Computed values

Q: What does LAK give for L12 TaCo3 (Pm-3m)?
A: The density of states within about 0.2 eV of the Fermi level is 0.638 states/eV per atom and the mean Fermi velocity is 2.890 10⁵ m/s.

Task: estimate the r2SCAN meta-GGA result for Hf3Ru2Au (P4/mmm) (at the lattice parameters of Hf3Ru2Cu).
Answer: density of states within about 0.2 eV of the Fermi level 0.410 states/eV per atom